{"compound": "hexagonal Zr₅Pb₃Sn(112̄2) surface", "space_group": "P6₃/mcm, hexagonal", "method": "DFT (r2SCAN)", "surface energy σ [J m-2]": 1.26}
{"compound": "orthorhombic Cu₂GeTe₂Se", "space_group": "Imm2, orthorhombic", "system": "neutral vacancy on the Se sublattice, Se-rich", "method": "DFT (r2SCAN)", "defect formation energy [eV]": 1.75}
{"compound": "monoclinic Na₄MgSi₂Se₆", "space_group": "C2, monoclinic", "method": "r2SCAN's harmonic phonons, and in part a learned potential's expansion of a structure that it relaxed and DFT didn't", "zero-point correction to Eg calculated with r2SCAN phonons [meV]": -274, "band-gap shift ΔEg at 300 K from the static-lattice value, using r2SCAN phonons [meV]": -492, "temperature derivative of the energy gap at T ≈ 300 K, with r²SCAN phonons [meV/K]": -1.095}
{"compound": "trigonal Sr₂Bi₂Te₅", "space_group": "P3̄m1, trigonal", "system": "neutral vacancy on the Te sublattice, Te-rich", "method": "r2SCAN+rVV10", "defect formation energy [eV]": 2.21}
{"compound": "BaMg3GeN4", "space_group": "Cm", "method": "hybrid DFT (HSE06)", "HSE06 conduction-band complexity factor": 1.5, "HSE06 conduction-band effective mass in the light-mass direction [m0]": 0.22, "HSE06 electron effective mass along the heaviest direction [m0]": 1.01, "minimum vertical separation between the two lowest conduction bands near the CBM (HSE06) [eV]": 0.85, "assured HSE06 conduction-band complexity factor": 1.1, "assured electron density-of-states effective mass (HSE06) [m0]": 0.34}
{"compound": "γ-CsPbI3", "space_group": "Pnma", "method": "hybrid DFT (HSE06)", "computed smallest direct band-gap energy Eg,dir [eV]": 3.28, "computed band gap with SOC [eV]": 2.53}
{"compound": "rhombohedral Ge₂P₂S₆", "space_group": "R3̄, rhombohedral", "method": "r2SCAN+rVV10", "magnetic moment per atom [μB per atom]": 0.00}
{"compound": "trigonal CuNb₂CS₂", "space_group": "P3m1, trigonal", "method": "DFT (r2SCAN)", "cell volume per atom [A^3/atom]": 14.7}